DFT results

* CuNb2Sb3 (P-4m2): AM05 (remark: doubtful: it includes the strain energy of another functional's geometry) enthalpy of formation -0.22 eV per atom
* Zr₅Sb₄ (P6₃/mcm, hexagonal): rVV10 (remark: doubtful: it includes the strain energy of another functional's geometry) enthalpy of formation -0.58 eV per atom
* Mg₂Cd₂S₃Se (Cmm2, orthorhombic): DFT-LDA enthalpy of formation -1.05 eV per atom
* KLaZr₂O₆ (Amm2, orthorhombic): SCAN enthalpy of formation -3.58 eV per atom
* YTiNbIr₂ (I-4m2, tetragonal): LAK (remark: doubtful: it includes the strain energy of another functional's geometry) enthalpy of formation -0.88 eV per atom
* NbSn2Se3S3 (R3): PET-OMat-S (machine-learned potential) (remark: doubtful: it includes the strain energy of another functional's geometry) enthalpy of formation -0.49 eV per atom
* TaNb₃P₄ (Cm, monoclinic): revTPSS (remark: doubtful: it includes the strain energy of another functional's geometry) enthalpy of formation -1.05 eV per atom
* Ag₂MgSiS₂Se₂ (C2, monoclinic): PET-MAD-S 1.6 (machine-learned potential) enthalpy of formation -0.69 eV per atom
* V2Mo3 (R-3m): DFT-LDA enthalpy of formation -0.13 eV per atom
* MoIrAu (P21/m): r2SCAN meta-GGA enthalpy of formation 0.05 eV per atom
* Co₂Cu₂Al₃ (I4mm, tetragonal): r2SCAN meta-GGA enthalpy of formation -0.30 eV per atom
* Ag₂CuSiTe₄ (I-42m, tetragonal): MACE-MPA-0 (machine-learned potential) enthalpy of formation -0.10 eV per atom
* GaSe (I4/mmm): PET-OMat-S (machine-learned potential) enthalpy of formation -0.36 eV per atom [measured: GaSe (phase not stated): formation enthalpy -161.2 kJ/mol]
* GdNiP₂ (P4/nmm, tetragonal): PET-OMat-S (machine-learned potential) enthalpy of formation -0.97 eV per atom
* HfVSe₂Te₂ (P-3m1, trigonal): rMS-RPBEl (remark: doubtful: it includes the strain energy of another functional's geometry) enthalpy of formation -0.66 eV per atom
* LiTiPb₂O₆ (I4/m, tetragonal): GGA-PBEsol enthalpy of formation -1.56 eV per atom
* ZrNb₃CrN₅ (R3m, rhombohedral): GGA-PBEsol enthalpy of formation -1.22 eV per atom
* Ta₄AlGe (I422, tetragonal): rev-vdW-DF2 (remark: doubtful: it includes the strain energy of another functional's geometry) enthalpy of formation -0.22 eV per atom
* Na₂Sc₂As₂O (I4/mmm, tetragonal): DFT-LDA (remark: doubtful: it includes the strain energy of another functional's geometry) enthalpy of formation -1.69 eV per atom
* PbZnSe₂ (I-42d, tetragonal): optPBE-vdW enthalpy of formation -0.51 eV per atom
* C₆H₄BCl₃N₂Te (C2/m, monoclinic): HSE06+D3(BJ) enthalpy of formation -0.21 eV per atom
* Al₆In₂N (Fm-3m, cubic): PET-OMat-S (machine-learned potential) enthalpy of formation 0.14 eV per atom
* MnSnS₄ (P2/m, monoclinic), spins ferromagnetic: rev-vdW-DF2 enthalpy of formation -0.56 eV per atom
* Na₄BaAs₂ (R-3m, rhombohedral): SevenNet-l3i5 (machine-learned potential) enthalpy of formation -0.61 eV per atom